rVV10 gives Cl substituting for Se (site 4 of 4) in TaW3S4Se4 (space group Cm) (1 in 8) a substitution energy of -1.04 eV.
PBEsol predicts that a manganese dopant on a niobium site (Mn(Nb)) in D022 NbAl3 (sublattice concentration 1/9) has a substitution energy of 1.36 eV.
TM gives a scandium dopant on a hafnium site (Sc(Hf)) in monoclinic CaY2HfP4 (space group P2/m) (sublattice concentration 1/4) (remark: doubtful: it includes the strain energy of another functional's geometry) a substitution energy of 0.07 eV.
MS1 gives Zn substituting for Si (site 3 of 5) in 15R-SiC (space group R3m) (1 in 35) (remark: doubtful: it includes the strain energy of another functional's geometry) a substitution energy of 4.73 eV.
PBEsol gives Co substituting for In in In6Ga2PtO8 (space group Fm-3m) (1 in 12) a substitution energy of 2.94 eV.
MACE-MPA-0 (machine-learned potential) gives a strontium dopant on a barium site (Sr(Ba)) in rhombohedral BaPt3 (space group R-3m) (sublattice concentration 1/8) a substitution energy of 0.01 eV.
PET-OMAD-S (machine-learned potential) gives a mercury dopant on an aluminum site (Hg(Al)) (next to 6 Ni) in trigonal ZrNiCuAl (space group P-3m1) (sublattice concentration 1/8) a substitution energy of 1.30 eV.
HSE06 predicts that an arsenic dopant on a tin site (As(Sn)) in tetragonal V3Sn (space group P4/mmm) (sublattice concentration 1/8) has a substitution energy of -1.39 eV.
HSE06 predicts that a zinc dopant on a silicon site (Zn(Si)) in monoclinic Sc4SiAsS2 (space group P2/m) (sublattice concentration 1/4) (remark: doubtful: it includes the strain energy of another functional's geometry) has a substitution energy of 1.73 eV.
PET-OMAD-S (machine-learned potential) gives Hg substituting for Cd (site 4 of 7) in Cd7S6Se (space group P1) (1 in 14) a substitution energy of 0.90 eV.
r2SCAN+SOC predicts that a titanium dopant on a niobium site (Ti(Nb)) (7-fold site) in monoclinic Nb3B4 (space group C2/m) (sublattice concentration 1/15) (remark: doubtful: it includes the strain energy of another functional's geometry) has a substitution energy of -0.59 eV.
SG4 gives a tantalum dopant on a calcium site (Ta(Ca)) in orthorhombic Ca2Pd2Si (space group Fdd2) (sublattice concentration 1/12) (remark: doubtful: it includes the strain energy of another functional's geometry) a substitution energy of 3.08 eV.